formula	symmetry	system	functional	remark	result
YNiGe	P63/mmc	on the lattice of LaNiGe	PBEsol	-	density of states within about 0.2 eV of the Fermi level 0.964 states/eV per atom; largest spin moment on one atom 0.000 μB
VSi4C4Sn	Cm	-	PBEsol	-	density of states within about 0.2 eV of the Fermi level 0.258 states/eV per atom; spin polarisation near the Fermi level -74.45 %; largest spin moment on one atom 0.723 μB
IrNiSi	P4/nmm	-	PBEsol	-	density of states within about 0.2 eV of the Fermi level 0.780 states/eV per atom
alpha-titanium	-	+2.25% shear strain between [0001] and [11-20]	HSE06	doubtful: the average over energy may be far from the value at the Fermi level itself, and can even change the other way	density of states within about 0.2 eV of the Fermi level 0.527 states/eV per atom
CaNiGa6	P4/mmm	-	optPBE-vdW	-	density of states within about 0.2 eV of the Fermi level 0.322 states/eV per atom
PtCo3	Pm-3m	on the lattice of PtCu3	PBEsol	-	density of states within about 0.2 eV of the Fermi level 1.237 states/eV per atom; mean Fermi velocity 3.181 10⁵ m/s; spin polarisation near the Fermi level -71.55 %; largest spin moment on one atom 1.792 μB
monteponite (cadmium oxide)	-	-4.5% uniaxial strain along [001]	r²SCAN	-	density of states within about 0.2 eV of the Fermi level 0.030 states/eV per atom; energy relative to the unstrained cell 14.04 meV/atom; uniaxial stress, positive in tension -8.027 GPa
CaAl2	R-3m	-	PBEsol	-	density of states within about 0.2 eV of the Fermi level 0.493 states/eV per atom; mean Fermi velocity 6.574 10⁵ m/s
VPt2S4Te2	C2/m	-	LDA	-	density of states within about 0.2 eV of the Fermi level 0.451 states/eV per atom; largest spin moment on one atom 1.298 μB
Sc2FeIr	P4/mmm	-	PBEsol	-	density of states within about 0.2 eV of the Fermi level 0.955 states/eV per atom; mean Fermi velocity 3.050 10⁵ m/s; spin polarisation near the Fermi level -64.10 %; shear modulus (Hill average) 70.07 GPa; Young's modulus (Hill average) 181.4 GPa; elastic constant C11 233.2 GPa
BaAu2Al2	C2/m	at 0.5 GPa	MS2	-	density of states within about 0.2 eV of the Fermi level 0.635 states/eV per atom; enthalpy relative to the P4/nmm structure 51.59 meV/atom
VMoFe	P4/nmm	on the lattice of VCrFe	LDA	-	density of states within about 0.2 eV of the Fermi level 0.796 states/eV per atom; spin polarisation near the Fermi level -12.14 %; largest spin moment on one atom 1.142 μB
HfTiV2N4	Pmm2	+0.8% uniaxial strain along [001]	TPSS	-	density of states within about 0.2 eV of the Fermi level 0.606 states/eV per atom
arsenic monosulfide	P6_3/mmc	-	HSE06+D3(BJ)	-	density of states within about 0.2 eV of the Fermi level 0.380 states/eV per atom; mean Fermi velocity 10.84 10⁵ m/s
Tl2RuCl2Br4	C2/m	-2.25% biaxial strain in the (010) plane, other dimensions held	PBEsol	-	density of states within about 0.2 eV of the Fermi level 0.533 states/eV per atom; spin polarisation near the Fermi level -79.74 %; largest spin moment on one atom 1.249 μB; energy relative to the unstrained cell 4.673 meV/atom; mean in-plane stress, positive in tension -1.220 GPa
Pt2Si3	P6_3/mmc	-	r²SCAN	-	density of states within about 0.2 eV of the Fermi level 0.252 states/eV per atom
NiTi austenite	-	at 16 GPa	r²SCAN-L	-	density of states within about 0.2 eV of the Fermi level 1.285 states/eV per atom; mean Fermi velocity 3.609 10⁵ m/s
VClBr3	Pmn2_1	-	r²SCAN+D3(BJ)	doubtful: the run may have ended in a false, metastable or unconverged electronic or spin state	density of states within about 0.2 eV of the Fermi level 0.924 states/eV per atom; largest spin moment on one atom 1.124 μB
Hf4MnFe3	P4/mmm	at 2 GPa	revTPSS	-	density of states within about 0.2 eV of the Fermi level 0.469 states/eV per atom; spin polarisation near the Fermi level -36.49 %; largest spin moment on one atom 0.419 μB
NbRu5Al4	P4/mmm	at 6 GPa	LDA	-	density of states within about 0.2 eV of the Fermi level 0.614 states/eV per atom
MnPt2Co3	C2/m	+1.5% uniaxial strain along [010]	HSE06	doubtful: the cell isn't fully relaxed	density of states within about 0.2 eV of the Fermi level 0.297 states/eV per atom; spin polarisation near the Fermi level -33.21 %; largest spin moment on one atom 4.169 μB; energy relative to the unstrained cell 4.748 meV/atom; uniaxial stress, positive in tension -0.601 GPa
ordered Cr4In0.5Ga0.5	P4/m	+4.5% shear strain between [110] and [001]	MS-B86bl	-	density of states within about 0.2 eV of the Fermi level 0.116 states/eV per atom; largest spin moment on one atom 1.943 μB
Zr2IrRu3	R-3m	-0.75% biaxial strain in the (0001) plane	PBEsol	doubtful: the average over energy may be far from the value at the Fermi level itself, and can even change the other way	density of states within about 0.2 eV of the Fermi level 1.088 states/eV per atom
RhAl2Cu2	P4/m	-1.5% biaxial strain in the (001) plane, other dimensions held	LDA (VWN)	-	density of states within about 0.2 eV of the Fermi level 0.402 states/eV per atom